Computed values

We ran PBEsol on CaY3 in P6_3/mmc and found that its density of electronic states g(E) within roughly 0.4 eV on either side of the Fermi level is 1.777 states/eV per atom.
We ran N12-SX on the (010) surface of Cu2CdSiSSe3 in Cm (8.0 Å film) and found that its calculated minimum direct band gap is 2.244 eV.
When Co substituting for Cr in Rb2CrH5 in P4/mmm (1 in 4) is calculated with LDA (remark: not the ground state), the substitution energy E_sub is -0.70 eV.
When a Te-on-Br substitution (site 3 of 3) in Sc2H2ClBr3 in P3m1 (1 out of 12) is calculated with r²SCAN+D3(BJ), the substitution energy E_sub is 2.90 eV.
When LaScNi2Si2 in P-3m1 is calculated with HSE06 (remark: doubtful: it includes the strain energy of another functional's geometry), the formation enthalpy is -0.87 eV per atom.
We ran HSE06 on a Sb-on-Si substitution in KEuSiS4 in P2_1/m (1 out of 4) (remark: doubtful: the run may have ended in a false, metastable or unconverged electronic or spin state) and found that its density of electronic states g(E) within roughly 0.4 eV on either side of the Fermi level is 0.193 states/eV per atom and its spin polarization around the Fermi energy is 99.64 %.
When the (110) surface plane of Fe3Ni7 in C2/m (t_film = 13.4 Å) is calculated with r²SCAN, the WF is 4.51 eV.
When a freestanding sheet of WSTe in Pmma (3 layers thick) is calculated with r²SCAN+D3(BJ), the cleavage energy is 0.48 J m-2.
When the (11-20) surface plane of InMnGaF6 in P312 (t_film = 5.4 Å) is calculated with PBEsol, the electron affinity (EA) is 2.63 eV.
When the (001) surface plane of tetragonal YNbO4 (t_film = 5.4 Å) is calculated with r²SCAN, the electron affinity (EA) is 2.83 eV.
We ran PBEsol+DMFT on SrTa2Nb2O6 in P4/mmm and found that its maximum dynamically screened moment of a d shell in the paramagnetic state is 0.078 μ_B and its maximum equal-time d-shell moment is 1.539 μ_B.
We ran SevenNet-0 (machine-learned potential) on La2AgAs2S in C2/m and found that its polycrystalline shear modulus in the Voigt-Reuss-Hill approximation is 19.68 GPa, its Young's modulus (Voigt–Reuss–Hill average) is 53.00 GPa, its maximum phonon frequency at Γ (simulation cell) is 251.4 cm⁻¹, its VRH Poisson's ratio is 0.347, its polycrystalline longitudinal sound velocity is 3.715 km s⁻¹ and its polycrystalline transverse sound velocity is 1.799 km s⁻¹.
We ran PBEsol on a Bi-on-Se substitution (site 1 of 4) in Zn3Se2Te in P3m1 (1 out of 16) (remark: doubtful) and found that its net spin magnetization integrated over the cell is 0.362 μ_B and its largest atomic spin magnetic moment is 0.068 μ_B.
We ran LDA on Pd5CuIn2 in Pbam and found that its density of electronic states g(E) within roughly 0.4 eV on either side of the Fermi level is 0.406 states/eV per atom.
We ran r²SCAN on the (001) surface plane of NaSnF2Cl in P2_1/m (t_film = 7.7 Å) (remark: doubtful: it includes the strain energy of another functional's geometry) and found that its surface formation energy is 0.14 J m-2.
We ran r²SCAN on CsAgZrF6 in P312 and found that its lattice parameter a is 6.153 Å.
We ran SevenNet-0 (machine-learned potential) on LaPbO in P4/nmm and found that its C44 is 8.09 GPa, its VRH Poisson's ratio is 0.365, its polycrystalline longitudinal sound velocity is 2.994 km s⁻¹, its polycrystalline transverse sound velocity is 1.379 km s⁻¹ and its Debye temperature ΘD from the average sound velocity is 157.7 K.
We ran PBEsol on the (100) surface plane of Cu8P in I4/mmm (t_film = 3.8 Å) and found that its WF is 4.34 eV.
We ran PBEsol+DMFT on a Pt-on-Co substitution in CoAg2Al2 in R3m (1 out of 7) and found that its maximum dynamically screened moment of a d shell in the paramagnetic state is 0.652 μ_B and its maximum equal-time d-shell moment is 1.526 μ_B.
When a neutral missing Y atom (site 1 of 2) in YAgAl in P-6m2 (36-atom supercell) is calculated with AM05 (remark: doubtful: a label or description may not fit the structure that was computed), the density of electronic states g(E) within roughly 0.4 eV on either side of the Fermi level is 0.641 states/eV per atom.
We ran HSE06 on a (100) surface slab of LaTi2Ga4 (approximately 14 Å thick, indexed in the ordered unit cell, with In on the outermost Ga sites) and found that its WF is 4.15 eV.
We ran r²SCAN on a neutral native S interstitial in Sc6ZrS8 in Fm-3m (30-atom supercell) and found that its density of electronic states g(E) within roughly 0.4 eV on either side of the Fermi level is 0.433 states/eV per atom.
When La2PdO2 in I4/mmm is calculated with HSE06, the calculated width of the largest electronic gap close to EF is 0.249 eV and the calculated ε(lowest unoccupied) − ε(highest occupied) is 0.249 eV.
We ran PBEsol on the (11-20) surface of Hf2ZrSiC4 in P3m1 (5.2 Å film) and found that its surface formation energy is 1.94 J m-2.
We ran HSEsol on a Ti-on-Hf substitution in ScHfIrCu in F-43m (1 out of 8) and found that its density of electronic states g(E) within roughly 0.4 eV on either side of the Fermi level is 0.503 states/eV per atom.
When La substituting for Nb in InNbO4 in P2/c (1 in 4) is calculated with r²SCAN, the substitution energy E_sub is 4.61 eV.
When a neutral missing Si atom (site 4 of 6) in GeSi6C in Pmm2 (pure-element reservoirs, 32-atom supercell) is calculated with SCAN (remark: doubtful: it includes the strain energy of another functional's geometry), the formation energy E_f is 2.86 eV.
We ran HSE06 on Ta3Co6AsP5 in P31c (far pair) and found that its density of electronic states g(E) within roughly 0.4 eV on either side of the Fermi level is 0.364 states/eV per atom.
We ran r²SCAN on a S-on-Cl substitution (1-fold site) in Rb2PdHg2Cl8 in C2/m (1 out of 16) and found that its substitution energy E_sub is 1.84 eV.
We ran SOGGA on the (110) surface of CdHg2Se2Te in Cmc21 (19.8 Å film) and found that its ionization potential (IP) is 5.13 eV.
We ran LDA on the (100) surface of In2AlNP2 in Imm2 (9.4 Å film) (remark: doubtful: it includes the strain energy of another functional's geometry) and found that its surface formation energy is 0.68 J m-2.
We ran PET-OMat-S (machine-learned potential) on a Sn-on-Ti substitution in MnTiVSe4 in P1 (1 out of 4) and found that its substitution energy E_sub is 2.69 eV.